According to CCSD(T)//PBE0-D3(BJ), the gas-phase reaction Ag(Me-amd) + H2O → Ag(OH) + HMe-amd (Me-amd: N,N'-dimethylacetamidinato) (remark: not checked against measurements; the saddle lies below the separated products; the reactants first form a complex; the barrier from the reactants' complex may be much higher) has an enthalpy of activation at 298 K (one step, relative to separated reactants) of -61.1 kJ/mol.
At the r²SCAN on HSE06 geometries level, the point defect Auᵢ in beta-silicon nitride (charge 0, spin 1/2, about C3h symmetry, nucleus: Si with 4 N at 1.73 Å, 6.06 Å from the atom with the most spin, mean of 6 alike) shows an integrated spin magnetization in the atom's Voronoi volume of 0.000 electrons.
According to r²SCAN+rVV10, Al₀.₆₇Sc₀.₃₃N, layered hexagonal, buckling suppressed by constraint, Ga dopant on 8.33% of cation sites (epitaxially strained to the (0001) plane of the wurtzite phase at +2% biaxial strain, single Al₂₈Sc₁₆Ga₄N₄₈ SQS) has an effective coordination number of N of 4.0 and a mean bond length at N sites of 1.960 Å.
According to B2GP-PLYP-D3(BJ)//ωB97X-D3(BJ), the gas-phase ion-pair formation e⁻ + Se(NH2)(NEtMe) → Se(NH2)⁻ + NEtMe⁺ (rearranged) + e⁻ (remark: not checked against measurements) has a thermochemical reaction threshold ΔE(0 K) of 5.79 eV.
According to RPBE//rev-vdW-DF2, Ru(cyclo[CCHCHCHCH])(C₂H₅)(CO)₂ on Ru(10-15) (remark: the same calculation in rev-vdW-DF2 missed its lab check) has a ΔE_form (ref. Ru(s), CH₄(g), H₂O(g), H₂(g)) of 10.91 eV.
According to ωB97M-V//r²SCAN+rVV10 with a CCSD(T) cluster correction, the reaction SiH4(g) + Cl* → H* + SiH3Cl(g) (exchange with a surface group; the two bonds swap partners) at a surface Si atom on Si(001)-(2×1)-Cl surface, one C atom located just below the surface reaction site (cell cross-section 2.36 nm² parallel to the surface) (remark: not checked against measurements) has an activation barrier relative to the adsorbed state of 1.63 eV, an energy of the transition state above the separated reactants of 1.46 eV, a reverse reaction barrier relative to the adsorbed product state of 1.77 eV and an overall reaction barrier, maximum energy rise from any state to a subsequent state, including product desorption of 1.63 eV.
At the ωB97M-V/C-PCM//B3LYP-D4 level, the aqueous cleavage of the Ga-N bond of [Ga(OH)3-NH2]⁻ (a cluster model of GaN in an alkali) by H2O2 (keeping its O-O bond) (3 extra explicit H2O, [etchant] = 1 M, incoming ligand coordinates to the metal first) (remark: this method missed its lab check; the metal has fewer neighbors than in many solids, so may react far more easily than its film; the metal may hold too few waters; ωB97M-V's barriers on metals are below measured ones) shows a ΔG‡ at 25 °C (maximum rise in G from the reactants or any prior minimum) of 35.1 kJ/mol and a log10 of the Eyring rate constant per bond (s⁻¹) at 25 °C and 1 M etchant of 6.7.
According to r2SCAN, P substituting for Co at the Σ11 (113)[1-10] symmetric tilt grain boundary in fluorite CoSi2 (1.07 solute atoms per nm²) (remark: not checked against measurements) has a segregation energy from the same sort of site in bulk CoSi₂ (negative if bound) at the most stable site of -0.30 eV.
At the PBE0-D3(BJ)//ωB97X-D3(BJ) level, the dissociation of RuF₅ into RuF₄ and F in the gas phase (remark: not checked against measurements) shows a bond strength (BDE, 0 K) of 2.55 eV.
According to ωB97M-V without VV10//ωB97X-D3(BJ), gaseous Si5H12 (name: neopentasilane) (remark: not checked against measurements) has an isotropic static electronic polarizability of 23.0 Å3.
At the r²SCAN+rVV10 level, the reaction Mo(PhEt)2 → C16H19Mo* + H* (by C-H scission; Mo(PhEt)2 = bis(ethylbenzene)molybdenum) at a full inhibitor layer of aniline (bound by aniline → C6H6N* + ½ H2; 2.6 per nm²) on clean molybdenum (110) surface (cell footprint 1.54 nm²) (remark: a spectator ligand has slipped on or left its metal; an unconfirmed saddle; the inhibitors move aside, over an unknown barrier) shows a TS bond length of the reacting C–H pair of 1.33 Å, a TS bond length of the reacting H–Mo pair of 1.92 Å and a TS bond length of the reacting C–Mo pair of 2.38 Å.
According to HSE06 on r²SCAN geometries, an In atom (bonded to 5 O; to 6 O without the defect; 2.45 Å from the defect) at an O vacancy (charge +2; the missing O was bonded to 2 In and 1 Ga; nearest metals In at 2.4 Å, In at 2.5 Å, Ga at 3.0 Å, In at 3.2 Å and Ga at 3.4 Å) in non-crystalline In-Ga oxide of metal composition In:Ga = 3:1 (remark: such values missed their lab check, which had only other elements; a learned potential made the glass) has a ¹¹⁵In nuclear quadrupole coupling constant (C_Q) of 251 MHz.